{"formula": "BaNa4Y4", "sg": "I4/mmm, #139", "xc": "PBEsol", "E_f [eV/atom]": 0.37}
{"formula": "BaSrYVO6", "sg": "I-4, #82", "case": "using the BaSrYTaO6 cell parameters", "xc": "PBEsol", "remark": "doubtful", "directional harmonic mean hole mass ⟨1/mh*⟩⁻¹ [mₑ]": 2.120}
{"formula": "C4H12Br4CuN2", "sg": "C2/c, #15", "case": "external pressure of 3 GPa", "xc": "HSE06+D3", "lowest ω_opt(Γ) (< 0 if imaginary) [cm⁻¹]": 36.81}
{"formula": "Ga3AlNBi3", "sg": "Pmm2, #25", "xc": "PBEsol", "lowest ω_opt(Γ) (< 0 if imaginary) [cm⁻¹]": -140.8}
{"formula": "CaYAg2Ga4", "sg": "Amm2, #38", "case": "-4.5% uniaxial strain parallel to [100]", "xc": "PBEsol", "DOS near EF (about ±0.2 eV) [states/eV per atom]": 0.293, "total energy per atom referenced to zero strain [meV per atom]": 13.34, "uniaxial stress (+ tensile, − compressive) [GPa]": -4.927}
{"formula": "Mg3Y2CuAu", "sg": "C2, #5", "case": "Amm2 site ordering", "xc": "PBEsol", "atomic volume [Å³ per atom]": 22.7}
{"formula": "SnPt2Se6", "sg": "C2/m, #12", "xc": "r²SCAN+D3(BJ)", "cell parameter a [Å]": 11.80, "unit cell dimension b [Å]": 3.746, "lattice parameter c [Å]": 10.36, "crystallographic density Dx [g/cm³]": 7.764, "mean distance to the closest neighbouring atom [Å]": 2.529, "conventional-cell β [deg]": 113.4}
{"formula": "RhGa2Al6", "sg": "P-62m", "xc": "HSE12s", "bulk modulus [GPa]": 92}